DFT results

rev-vdW-DF2 run on MoO2Br2* dissociation to MoO2Br* + Br* on B/Mo(321) with 16.2 B atoms/nm², simulation cell of 1.11 nm² in the surface plane (remark: the search may have missed a lower arrangement of the layer) finished: Mo-Br distance in the transition state (breaking bond) = 3.42 Å, magnitude of the transition state's imaginary frequency (rigid slab) = 28 cm-1, net Bader charge on the adsorbate in the transition state = -1.82 e, zero-point correction to the forward barrier = -0.02 eV